Calculated properties

Calculations on one Ga atom on free-standing monolayer 1H-WS2 with two neighbouring S vacancies in the upper face (where it lands from above) with r²SCAN+rVV10 (remark: this method missed its lab check) yield a vertical displacement from the sheet midplane, upward positive of 2.54 Å.
Calculations on one Zr atom on free-standing monolayer 1H-WS2 with two neighbouring S vacancies in the upper face (where it lands from below) with r²SCAN+rVV10 (remark: this method missed its lab check) yield a vertical displacement from the sheet midplane, upward positive of -3.20 Å.
With rev-vdW-DF2, we obtain for one Sr atom on free-standing monolayer 1H-TaS2 with O in place of one S of the upper face (where it lands from above) (remark: the same calculation in r2SCAN+rVV10 missed its lab check) a vertical displacement from the sheet midplane, upward positive of 3.10 Å.
Calculations on single Sr atom on Se-deficient freestanding monolayer 1H-MoSe2, one Se atom removed from the top surface (at the transition state for passing through) with r²SCAN+rVV10 yield a vertical displacement from the sheet midplane, upward positive of -1.05 Å, a net Bader charge of Sr of 1.25 e, a Hirshfeld spin population of Sr, N↑ − N↓ of 0.00 Bohr magnetons, a total magnetic moment of 0.0 Bohr magnetons, a shortest Sr-Se distance of 2.62 Å and a shortest Sr-Mo distance of 2.76 Å.
Calculations on one Ar atom on free-standing monolayer 1H-WSe2 with one Se vacancy in the upper face (in its physisorption well on the upper side) with r²SCAN+rVV10 yield a guest z-position relative to the sheet's mid-plane, positive upward of 3.34 Å, a radial distance from the surface normal through the defect centre of 2.07 Å, a net Bader charge of argon of -0.01 e, a minimum Ar(guest)–Se(sheet) distance of 3.85 Å, a maximum atomic displacement Δr_max within the membrane of 3.70 Å and a total spin magnetic moment of 0.00 Bohr magnetons.
Calculations on single Nb atom on freestanding monolayer 1H-WSe2 with an O_Se substitutional defect in the upper face (where it lands from above) with r²SCAN+rVV10 (remark: this method missed its lab check) yield a vertical displacement from the sheet midplane, upward positive of 2.46 Å.